Calculated properties

KBaInP₂ (space group C2/m) was studied in r²SCAN+rVV10, where its magnetic moment equals 0.00 μ_B/atom. Within r2SCAN meta-GGA, YNi₄Sb₂ (space group I4/mcm) is found to have a magnetic moment of 0.00 μ_B/atom. K₂ZrO₂(O₂) (space group Pbcn) was studied in r2SCAN meta-GGA, where its magnetic moment equals 0.00 μ_B/atom. Within r2SCAN meta-GGA, Hf₁₁Au₆N₆ (space group Cmcm) is found to have a magnetic moment of 0.00 μ_B/atom. Fe₃Sb (space group Pm3̄n) was studied in r2SCAN meta-GGA, where its magnetic moment equals 1.97 μ_B/atom. Mg₁₆TcAs₇N₂₄ (space group P1) was studied in r²SCANh (remark: the magnetic order is undecided), where its magnetic moment equals 0.04 μ_B/atom. Within r²SCAN+rVV10, CsMgSiTe₃ (space group P2₁/c) is found to have a magnetic moment of 0.00 μ_B/atom. Ni₂Ga₂Ge (space group P3m1) was studied in r2SCAN meta-GGA, where its magnetic moment equals 0.00 μ_B/atom. Li₂TaO₃ (space group Immm) was studied in r2SCAN meta-GGA, where its magnetic moment equals 0.00 μ_B/atom. MgPd₆O₈ (space group Fm3̄m) was studied in r2SCAN meta-GGA (remark: the magnetic order is undecided), where its magnetic moment equals 0.09 μ_B/atom. La₃GeC (space group Pnma) was studied in r2SCAN meta-GGA (remark: the magnetic order is undecided), where its magnetic moment equals 0.12 μ_B/atom. UCo₃B₂ (space group P6/mmm) was studied in r2SCAN meta-GGA, where its magnetic moment equals 0.27 μ_B/atom. Within r²SCAN+rVV10, 1T-chromium disulfide is found to have a magnetic moment of 0.71 μ_B/atom. Within r2SCAN meta-GGA, EuCo₂B₂ (space group I4/mmm) is found to have a magnetic moment of 0.00 μ_B/atom. Pd₇Te₂ (space group R3̄) was studied in DFT-LDA, where its magnetic moment equals 0.00 μ_B/atom. Zn2In2O5 (space group R3m) was studied in HSE06 hybrid DFT, where its magnetic moment equals 0.00 μ_B/atom. Y₅Ru₂O₁₂ (space group C2/m) was studied in r2SCAN meta-GGA, where its magnetic moment equals 0.00 μ_B/atom. molybdenum trioxide (MoO₃) (space group I23) was studied in r²SCAN+U, where its magnetic moment equals 0.00 μ_B/atom. Within r²SCAN+rVV10, niobium dioxyfluoride (NbO₂F) (space group P3₁21) is found to have a magnetic moment of 0.00 μ_B/atom. Within r2SCAN meta-GGA, Pd3Te2 (space group I4132) is found to have a magnetic moment of 0.00 μ_B/atom. Within HSE06 hybrid DFT, germanium(IV) sulfate (Ge(SO₄)₂) (space group P2₁/c) is found to have a magnetic moment of 0.00 μ_B/atom. Hf₂CP (space group P6₃/mmc) was studied in r2SCAN meta-GGA, where its magnetic moment equals 0.00 μ_B/atom. Within r²SCAN+rVV10, LiHg33Ga3Se36 (space group P31m) is found to have a magnetic moment of 0.00 μ_B/atom. α-Y₂TiO₅ was studied in HSE06 hybrid DFT, where its magnetic moment equals 0.00 μ_B/atom.